Computed values

crystal, space group, case, theory, result
BaSrLaFe₂O₆F, P4/nmm, -, r2SCAN+U, theoretical density 5.90 g cm⁻³; decomposition energy (negative if stable) 16 meV per atom
Li₂HgSiO₄, Pc, -, r2SCAN meta-GGA, G-modulus 34 GPa; Young's modulus E 89 GPa
Bi₄NbO₇Cl₃, Cm, -, r2SCAN+D4, theoretical density 7.51 g cm⁻³; decomposition energy (negative if stable) 45 meV per atom
ordered Mg₀.₂₅Zn₀.₇₅O, Pmn2₁, Li_Zn defect, "derived from HSE06, and from the study of a defect (r2SCAN, against HSE06's band edges, with one trapped carrier's self-interaction removed)", energy separation between the dopant's acceptor level and the closer band edge 0.76 eV